Computed values

NbTaO₅ [Pmn2₁], biaxially strained by +0.75% in the (010) plane by PET-MAD-S 1.6+D3(BJ) (machine-learned potential) => E(ε) − E(0) 2.103 meV per atom, average in-plane stress (tensile positive) 3.153 GPa
MgZn2O3 [Cmc21], +1.6% uniaxial strain along [010] by DFT (PBE) => E(ε) − E(0) 1.151 meV per atom, uniaxial stress (+ tensile, − compressive) 1.949 GPa